With r2SCAN+rVV10, we obtain for the reaction SiHCl2* → SiHCl* + Cl* (decomposition of an adsorbed fragment; the group's Cl moves to a surface Ge atom that is three or more bonds from its site, and its Si atom bonds to a surface Ge atom that is two bonds from its site) at the two atoms of one dimer (Ge-SiHCl2 and Ge-H) on otherwise clean Ge(001)-(2×1) surface (2.56 nm² cell) (remark: a state with two lone dangling bonds may have a lower, spin-polarized form; the reference surface relaxed to a lower form) an interatomic distance of the newly created Cl-Ge bond in the reaction product of 2.20 Å and an interatomic distance of the newly created Si-Ge bond in the reaction product of 2.45 Å.